Rb2TeCl2Br4 (#87) by PET-OMAD-S (machine-learned potential) → energy of formation -1.22 eV per atom
Ni5Ru (#59) by PET-OMat-S (machine-learned potential) → shear modulus (Hill average) 91.02 GPa, Young's modulus (Hill average) 235.5 GPa, Poisson's ratio (Hill average) 0.293, longitudinal speed of sound in a polycrystal 5.682 km/s, transverse speed of sound in a polycrystal 3.072 km/s, elastic Debye temperature 454.6 K
Al5Ni4Ta (#123) by DFT-PBEsol → volume 12.6 Å³ per atom
NaFr2AsBr6(110) surface (#225), 7.8 Å film by DFT-HSE06 → electron affinity 2.86 eV
FeTlBr3(010) surface (#62), 7.6 Å film by DFT-HSE06 → calculated band gap 2.88 eV
CdO (#225) by HISS → density of states within about 0.4 eV of the Fermi level 0.000 states/eV per atom
Cs2GeAs2 (#72), substitutional sulfur on the arsenic site, 1 in 12 by DFT-HSE06 → lattice constant a 7.696 Å, lattice constant b 14.64 Å, lattice constant c 6.711 Å, mean distance from the doped site to its 2 nearest neighbours 2.784 Å, change in volume per atom 0.208 %
LaPTe, (010)-oriented film, about 8 Å thick (on the ordered crystal's own axes), with Se for the outermost Te by SCAN+rVV10 → electron affinity 3.98 eV
Cu2LaSrAs2 (#164), neutral antisite strontium on the lanthanum sublattice, 24-atom cell, from the pure elements by PET-OMAD-S (machine-learned potential) → defect formation energy 0.34 eV
Sn2AlHf5 (#15), neutral antisite tin on the aluminum sublattice, 32-atom cell, from the pure elements by r2SCAN+SOC (remark: doubtful: it includes the strain energy of another functional's geometry) → defect formation energy -0.02 eV
GeAs2Te4 (R-3m), Cl substituting for Te (6-fold site), 1 in 16 by DFT-HSE06 → calculated widest gap near the Fermi level 0.536 eV, calculated gap between filled and empty levels 0.000 eV
Pd3Sc2Mg(110) surface (#123), 9.3 Å film by DFT-PBEsol → surface energy 1.30 J/m²
RuPS (P21/c), (001) surface, 10.8 Å film by DFT-PBEsol → surface energy 1.04 J/m²
CsNa2Bi (P-3m1), Se substituting for Bi, 1 in 8 by PET-OMat-S (machine-learned potential) → substitution energy -1.71 eV
Ti5Mn4Cu (P4/mmm), (110) surface, 8.4 Å film by WC (remark: doubtful) → net moment 0.51 μB per atom
ordered Ta0.25Nb0.75Co3 (#229) by MACE-MPA-0 (machine-learned potential) → energy of formation -0.17 eV per atom
Y8CTe3S3 (R-3m) by DFT-HSE06 → density of states within about 0.4 eV of the Fermi level 0.366 states/eV per atom
Sc4Co2Au, (0001) film, about 14 Å thick (on the ordered crystal's own axes), with Y for the outermost Sc by MS1 → work function 2.29 eV
CoRu4Hf5 (#123) by DFT (LDA) → density of states within about 0.2 eV of the Fermi level 0.432 states/eV per atom
cinnabar-type HgSe, substitutional sulfur on the selenium site, 1 in 12 by HSE06+D3 → lattice constant a 4.370 Å, lattice constant c 9.787 Å, mean distance from the doped site to its 2 nearest neighbours 2.393 Å, change in volume per atom -0.690 %
Mo5Nb3 (#229), substitutional tin on the niobium site, 1 in 12 by MACE-MPA-0 (machine-learned potential) → substitution energy 0.99 eV
Au3YCa2(010) surface (#65), 15.2 Å film by DFT-r2SCAN → density of states within about 0.2 eV of the Fermi level 0.644 states/eV per atom
La6CO5 (C2/m), (010) surface, 16.4 Å film by DFT-r2SCAN → mean distance to the nearest neighbour 2.501 Å, distance between the film's outermost nuclei 14.67 Å, shortest distance between two atoms 2.387 Å
Y4Bi3 (I-43d), Sb substituting for Bi, 1 in 12 by r2SCAN+rVV10+SOC → density of states within about 0.4 eV of the Fermi level 0.926 states/eV per atom